| crystal | symmetry | case | theory | result | expt. |
|---|---|---|---|---|---|
| MnAs | Pnma, no. 62 | - | MS2 | computed E<sub>g</sub> 0.00 eV | MnAs (P63/mmc): band gap 0 eV (metallic, no gap) |
| Cu<sub>5</sub>Ni | C2/m, no. 12 | (001) biaxial strain, ε = -1.5% | EAM (force field) | strain energy 5.077 meV/atom; mean in-plane stress (negative in compression) -4.821 GPa | - |
| Ga<sub>2</sub>In<sub>3</sub>N<sub>5</sub> | Cm, no. 8 | uniaxial [010] strain of +1.5% | PBEsol | strain energy 1.713 meV/atom; applied uniaxial stress (σ > 0 for tension) 2.707 GPa | - |
| NaLiClBr | R3m, no. 160 | (0001) biaxial strain, ε = +3% | r2SCAN | orientationally averaged electronic relative permittivity ε<sub>r</sub>,∞ 2.696 | - |